DFT results

LDA gives GaB₅P₆ in P31m, #157 (remark: doubtful: it includes the strain energy of another functional's geometry) an energy of mixing from GaP and BP in the P63mc structure of 100.1 meV/atom.